Computed values

r2SCAN-D4//ωB97X-D3(BJ) predicts that gaseous RhF2 (name: rhodium difluoride) (remark: not checked against measurements) has a vertical ionization energy of 10.67 eV, an adiabatic ionization energy of 10.50 eV, a vertical electron affinity of 2.44 eV, an adiabatic electron affinity of 2.56 eV and an anion vertical detachment energy of 2.74 eV.